{"compound": "CrO₃H₃", "space_group": "P1", "method": "r²SCAN+rVV10", "ΔH_f [eV/atom]": -1.57, "experiment": "CrO3H3 (phase not stated): formation enthalpy -1064 kJ/mol (298 K)"}